## amorphous MoO3 with 4.1 OH per nm² (a model of molybdenum's native oxide), reaction O-H* + Ru(tmm)(CO)3 → O-Ru(CO)3(tmm·H)* (Ru(tmm)(CO)3 = tricarbonyl(trimethylenemethane)ruthenium) at a full inhibitor layer of butanethiol (bound by BuSH + OH* → C4H9S* + H2O; 4.1 per nm²), less one molecule per cell,, 1.46 nm² cell
HSE06-D3(BJ)//r2SCAN+rVV10 results
remark: not checked against measurements; from a constrained structure, not a true saddle; one patch of a glass that a learned potential made
energy of the transition state with respect to the separated reactants: 1.38 eV
transition-state energy relative to the adsorbed state: 2.09 eV
ΔETS = ETS(with inhibitor) − ETS(without inhibitor), best site on each surface: 1.40 eV

## amorphous SiO2 with 4.1 OH/nm², reaction O-H* + HfCl4 → O-HfCl3* + HCl at a full inhibitor layer of benzoic acid (bound by PhCOOH + OH* → C7H5O2* + H2O; 3.4 per nm²), less one molecule per cell,, 1.45 nm² surface unit cell
HSE06-D3(BJ)//r2SCAN+rVV10 results
remark: not checked against measurements; one patch of a glass that a learned potential made; the slab has a lower form
energy of the transition state with respect to the separated reactants: -0.47 eV
transition-state energy relative to the adsorbed state: 1.15 eV
ΔETS = ETS(with inhibitor) − ETS(without inhibitor), best site on each surface: 0.27 eV
adsorbed-product state energy with respect to the isolated reactants: -0.48 eV
energy of the separated products relative to the separated reactants: -0.73 eV